{"formula": "ordered KCl0.5Br0.5", "sg": "R-3m", "xc": "r2SCAN+D3(BJ)", "effective mass of electrons [m_e]": 0.41}